Calculated properties

* 1,3-cyclohexadiene adsorbed on Mo(111), chd: 1,3-cyclohexadiene: rev-vdW-DF2 shortest C–Mo bond length between adsorbate and surface 2.25 angstrom, shortest H–Mo bond length between adsorbate and surface 2.15 angstrom, longest C-C bond length in the adsorbate 1.53 angstrom, intra-adsorbate C–H bond length 1.16 angstrom